Computed values

Within r²SCAN, BaIrNiSi2(100) (space group #119) (6.0 Å thick) is found to have an E_surf of 1.22 J/m^2.
Ta2AuAl(110) (space group #99) (6.0 Å thick) was studied in r2SCAN+SOC (remark: doubtful: it includes the strain energy of another functional's geometry), where its E_surf equals 2.08 J/m^2.
Within GGA-PBEsol, the (001) surface of Ni8SnAs2 (space group P-1) (12.0 Å film) is found to have an E_surf of 1.73 J/m^2.
Within MS0, MgLaZn2In(100) (space group #119) (6.6 Å thick) (remark: doubtful: it includes the strain energy of another functional's geometry) is found to have an E_surf of 1.11 J/m^2.
Mg2Y3Au2AgIn(110) (space group #38) (3.8 Å thick) was studied in GGA-PBEsol, where its E_surf equals 1.31 J/m^2.
Rb3K2AgSb2(11-20) (space group #166) (9.1 Å thick) was studied in MACE-MPA-0 (machine-learned potential), where its E_surf equals 0.26 J/m^2.
Within r²SCAN, the (010) surface of RbKSe5 (space group Cm) (16.8 Å film) is found to have an E_surf of 0.25 J/m^2.
Within HSE12, FeNi2(10-10) (space group #189) (17.6 Å thick) (remark: doubtful: it includes the strain energy of another functional's geometry) is found to have an E_surf of 1.43 J/m^2.
Within GGA-PBEsol, the (11-20) surface of In2Al2AsSb3 (space group P3m1) (6.6 Å film) is found to have an E_surf of 0.50 J/m^2.
Within HISS, BaPd2Au(11-20) (space group #166) (11.6 Å thick) (remark: doubtful: it includes the strain energy of another functional's geometry) is found to have an E_surf of 0.81 J/m^2.
AgCd2GaSe4(100) (space group #121) (12.0 Å thick) was studied in r²SCAN, where its E_surf equals 0.57 J/m^2.
The (001) surface of Co8Ga (space group I4/mmm) (5.2 Å film) was studied in PET-OMat-S (machine-learned potential), where its E_surf equals 2.42 J/m^2.
The (110) surface of HfNbMn2 (space group P4/mmm) (6.5 Å film) was studied in MACE-MPA-0 (machine-learned potential), where its E_surf equals 2.00 J/m^2.
La2Au2Al(101) (space group #127) (10.8 Å thick) was studied in GGA-PBEsol, where its E_surf equals 1.07 J/m^2.
Within r²SCAN, Pd3Au3Ga2(10-10) (space group #189) (6.1 Å thick) is found to have an E_surf of 1.17 J/m^2.
Within PET-OMat-S (machine-learned potential), AuBiTe(001) (space group #198) (3.4 Å thick) is found to have an E_surf of 0.15 J/m^2.
The (110) surface of Cd4S3Se (space group Pmn21) (10.9 Å film) was studied in Stillinger-Weber (force field), where its E_surf equals 0.86 J/m^2.
The (010) surface of SrS3 (space group Aea2) (8.1 Å film) was studied in LDA (remark: doubtful: it includes the strain energy of another functional's geometry), where its E_surf equals 0.39 J/m^2.
Rh5Pt2(100) (space group #139) (6.7 Å thick) was studied in BLYP (remark: doubtful: it includes the strain energy of another functional's geometry), where its E_surf equals 1.67 J/m^2.
TiCo3(0001) (space group #194) (10.3 Å thick) was studied in r2SCAN+rVV10 (remark: doubtful: it includes the strain energy of another functional's geometry), where its E_surf equals 2.71 J/m^2.
La2GaAl5(010) (space group #38) (6.6 Å thick) was studied in GGA-PBEsol, where its E_surf equals 1.30 J/m^2.
Zr3Te(110) (space group #123) (10.5 Å thick) was studied in r²SCAN, where its E_surf equals 1.32 J/m^2.
Within HSE, CaGaAl2(001) (space group #62) (16.9 Å thick) (remark: doubtful: it includes the strain energy of another functional's geometry) is found to have an E_surf of 0.93 J/m^2.
rutile vanadium dioxide(101) (space group #136) (9.5 Å thick) was studied in r²SCAN, where its E_surf equals 0.97 J/m^2.
The (11-20) surface of Zr2PbC (space group P63/mmc) (8.4 Å film) was studied in HSEsol (remark: doubtful: it includes the strain energy of another functional's geometry), where its E_surf equals 2.06 J/m^2.
Within HSE, Co2Pd2Ni(110) (space group #107) (3.7 Å thick) (remark: doubtful: it includes the strain energy of another functional's geometry) is found to have an E_surf of 1.41 J/m^2.
Within GGA-PBEsol, La2Pd4InAl(10-10) (space group #164) (3.9 Å thick) is found to have an E_surf of 1.47 J/m^2.
Within HSE, YbAl2Si2(11-20) (space group #164) (8.3 Å thick) (remark: doubtful: it includes the strain energy of another functional's geometry) is found to have an E_surf of 1.02 J/m^2.
Within r²SCAN, the (001) surface of PaCl4 (space group I41/amd) (7.5 Å film) (remark: doubtful: it includes the strain energy of another functional's geometry) is found to have an E_surf of 0.07 J/m^2.
Within r²SCAN, the (110) surface of Y5NiSe4 (space group I4/m) (12.6 Å film) is found to have an E_surf of 0.75 J/m^2.
Within rMS-RPBEl, InAlBP3(11-20) (space group #156) (9.3 Å thick) (remark: doubtful: it includes the strain energy of another functional's geometry) is found to have an E_surf of 0.21 J/m^2.
Within HSE, TiPdZnAl(110) (space group #216) (10.9 Å thick) (remark: doubtful: it includes the strain energy of another functional's geometry) is found to have an E_surf of 1.35 J/m^2.